{"formula": "amorphous InGaZnO4 of low density (5.24 g/cm³)", "case": "O atom (bonded to 2 Ga and 1 Zn; 3.87 Å from the defect) at an O vacancy holding one H (charge -1; as H on metal; the missing O was bonded to 1 Ga and 2 Zn; nearest metals Zn at 1.6 Å, Ga at 1.7 Å, Zn at 2.1 Å, Zn at 2.8 Å and Zn at 3.7 Å)", "xc": "HSE06 on r²SCAN geometries", "remark": "such values missed their lab check; a learned potential made the glass; it may ionize in a larger cell; metals trap two of the electrons, and in HSE06 such forms are almost never as stable as charge +1", "¹⁷O quadrupole coupling C_Q (eQV_zz/h) [MHz]": -5.00}